According to r2SCAN, rhombohedral B2 Co3 Zr1 (R-3m, #166) has an interband part of Im ε(ω) at a photon energy of 3 eV of 14 and an interband part of Im ε(ω) at a photon energy of 5 eV of 10.

According to r²SCAN+rVV10, monoclinic Al1 Rb1 S3 (Cc, #9) has a m*_h,a of 1.4 mₑ, an effective hole mass parallel to b of 1.6 mₑ and an effective mass of holes along c* of 2.8 mₑ.

According to r2SCAN, monoclinic Au6 Sc1 Zr5 (Cm, #8) has a ρλ product along the least favorable axis of 41.0 ×10⁻¹⁶ Ω m² and a degree of spin polarization of the current of -6 %.

At the r2SCAN level, YMgGa4 (Immm) shows an average Bader volume of Y of 16.6 Å^3, an average Bader volume of Mg of 6.8 Å^3 and an average Bader volume of Ga of 22.8 Å^3.

At the r2SCAN level, cubic Ag1 Al12 Y4 (Im-3m, #229) shows an abs. cross section per particle volume (small sphere in water, 400–700 nm) of 11 μm²/μm³ and an abs. cross section per particle volume (small sphere in water, 700–1350 nm) of 4.2 μm²/μm³.

At the r2SCAN level, Ni2ZnGe (P4/mmm) shows a Ni 3d orbital occupancy per atom of 9.0, a Ni 3d-band center vs. E_F (occupied states) of -2.10 eV, a Zn 3d orbital occupancy per atom of 10, a Zn 3d-band center vs. E_F (occupied states) of -7.78 eV, a Ge 4s orbital occupancy per atom of 1.5 and a Ge 4s-band center vs. E_F (occupied states) of -9.93 eV.

According to r2SCAN, tetragonal Ni3 Rh1 Si4 Y2 (P-4m2, #115) (remark: metallic, and in good metals electrons carry most of the heat) has a ratio of bulk modulus to shear modulus of 1.89, a P-wave velocity V_P of 6.50 km s⁻¹, a speed of sound (transverse waves) of 3.62 km s⁻¹, an average acoustic velocity of 4.03 km s⁻¹, a Debye characteristic temperature of 487 K and a theoretical minimum κ_L of 1.3 W/mK.

At the r2SCAN level, orthorhombic Ag3 Ga1 Y1 (Pmmn, #59) shows an interband part of Im ε(ω) at a photon energy of 0.5 eV of 83, an interband part of Im ε(ω) at a photon energy of 0.75 eV of 60, an interband part of Im ε(ω) at a photon energy of 1 eV of 33, an interband part of Im ε(ω) at a photon energy of 1.25 eV of 19, an interband part of Im ε(ω) at a photon energy of 1.5 eV of 14 and an interband part of Im ε(ω) at a photon energy of 2 eV of 12.